We ran r2SCAN on an O atom (bonded to 1 In and 3 Zn; 2.79 Å from the defect) at an O vacancy holding one H (charge +1; as H on metal; the missing O was bonded to 3 Ga and 1 Zn; nearest metals Ga at 2.1 Å, Zn at 2.2 Å, Ga at 2.4 Å, Ga at 2.5 Å and Ga at 3.1 Å) in low-density amorphous InGaZnO4 (5.53 g/cm³) (remark: not checked against measurements; a learned potential made the glass; the structure isn't a minimum in HSE06; without the cell's charged background, about 0.2 eV higher per unit of positive charge; with the core hole its sign may differ) and found that its ΔEB(O 1s, initial state) with respect to the pristine-film O average is 0.28 eV and its initial-state oxygen 1s core-electron binding energy minus that of the same atom without the defect is 0.24 eV.